formula  system  theory  remark  result
dissociation of adsorbed Si2H6 into 2 adsorbed SiH3 on Mo(110) at a Cl precoverage of 8.9 nm⁻²  surface cell area 1.12 nm²  harmonic transition-state theory on RPBE//rev-vdW-DF2  the layer rearranges into a higher form than its reference, and a lower one may exist; only an estimate, as no saddle converged  lg(k_rev/s⁻¹) at 300 °C, site-normalised, unit coverages 9.3; log₁₀ of the reaction probability per gas-surface collision at 300 °C, without blocking by the layer -28.8
reaction Ru(EtCp)2* → Ru(EtCp)* + (EtCp)* on Ru(10-15)  -  harmonic transition-state theory on RPBE//rev-vdW-DF2  -  lg(k_rev/s⁻¹) at 300 °C, site-normalised, unit coverages -9.2; log10 of the reaction probability per gas-surface collision at 300 °C -6.2
surface reaction SiH4_ad → SiH3_ad + H_ad on Si-precovered, Si-terminated C54-TiSi2(111) (8.8 Si_ad nm⁻²)  surface cell area 1.36 nm²  harmonic transition-state theory on RPBE//rev-vdW-DF2  -  lg(k_rev/s⁻¹) at 300 °C, site-normalised, unit coverages 0.1; log10 of the reaction probability per gas-surface collision at 300 °C -11.7
CH3NH2(ads) → CH2NH2(ads) + H(ads) on hexagonal MoSi2(10-11) (Si termination)  -  harmonic transition-state theory on rev-vdW-DF2  this method missed its lab check on barriers; the surface itself rearranges  lg(k_rev/s⁻¹) at 300 °C, site-normalised, unit coverages 0.9